DFT results

crystal; symmetry; system; method; remark; result
ordered Ge₀.₂₅Si₀.₇₅; P3m1, trigonal; substitutional magnesium on the silicon site (site 5 of 9), substituted fraction x = 1/27; r²SCAN; -; "lattice constant a 3.906 Å; unit cell dimension c 19.09 Å; mean dopant-site bond length (CN = 4) 2.561 Å; relative change in volume per atom 1.615 %"
ordered InP₀.₅Sb₀.₅; R3m, rhombohedral; -; LDA; -; minimum optical phonon frequency ω_min at the Γ point (imaginary modes negative) 39.80 cm^-1
ordered Cd₀.₅Zn₀.₅Se; P3m1, trigonal; (112̄0) slab, d_slab = 8.4 Å; HSE06@PBE; -; electron affinity (EA) 3.95 eV
GaAl₂Sb₃; P3m1, trigonal; substitutional mercury on the aluminum site (site 1 of 2), substituted fraction x = 1/8; GGA-PBE; -; "computed energy gap between occupied and unoccupied states 0.000 eV; computed maximum bandgap in the neighbourhood of the Fermi energy 0.233 eV"
SnSi3O8; C2; -; GGA-PBEsol; doubtful; directionally averaged hole effective mass (harmonic mean) 4.050 m₀
ordered Hf₀.₂Ti₀.₈N; Immm, orthorhombic; (001) slab, d_slab = 22.9 Å; GGA-PBE; -; "nearest-neighbor distance averaged over all atoms 2.102 Å; separation of the film's two opposite outermost atomic planes 21.37 Å; minimum distance between any two atoms 2.009 Å"
CuIn₂; C2/m, monoclinic; -; optB86b-vdW; -; computed bandgap 0.00 eV
NaSnSb; P6₃mc, hexagonal; neutral tin vacancy, 24-atom cell, chemical potentials of the pure elements; PET-OMat-S+D3(BJ) (machine-learned potential); -; energy of formation 1.32 eV